DFT results

crystal & case & method & remark & result \\
\hline
InGaZnO$_4$ (amorphous, quench rate = 3 K/ps) & O atom (bonded to 2 In and 2 Zn; 4.00 Å from the defect) at an O vacancy holding two H (charge +2; as one H on metal and a hydroxyl; the missing O was bonded to 3 Ga; nearest metals Ga at 1.6 Å, Ga at 2.1 Å, Ga at 2.7 Å, Ga at 2.9 Å and In at 3.4 Å) & r²SCAN & such values missed their lab check; a learned potential made the glass; includes a lasting rearrangement of the glass & quadrupole coupling C_Q of ¹⁷O -2.05 MHz; field-gradient asymmetry η 0.78 \\
amorphous indium gallium zinc oxide with an atomic ratio of In:Ga:Zn = 3:1:2 & O atom (bonded to 3 In and 1 Zn; 3.19 Å from the defect) at an O vacancy holding one H (charge -1; as H on metal; the missing O was bonded to 3 In and 1 Zn; nearest metals In at 1.7 Å, In at 2.1 Å, In at 2.5 Å, In at 2.7 Å and Zn at 3.7 Å) & LAK on r2SCAN geometries & such values missed their lab check; a learned potential made the glass; it may ionize in a larger cell; metals trap two of the electrons, and in HSE06 such forms are almost never as stable as charge +1 & quadrupole coupling C_Q of ¹⁷O 2.11 MHz \\
amorphous indium gallium zinc oxide with an atomic ratio of In:Ga:Zn = 4:2:3 & O atom (bonded to 1 In, 1 Ga and 2 Zn; 2.70 Å from the defect) at interstitial H (charge -1; as H on metal; nearest metals In at 1.8 Å, In at 2.2 Å, Zn at 2.4 Å, In at 2.5 Å and In at 3.1 Å) & r²SCAN & such values missed their lab check; a learned potential made the glass; usually not the lowest form at this charge & quadrupole coupling C_Q of ¹⁷O -2.17 MHz; field-gradient asymmetry η 0.70 \\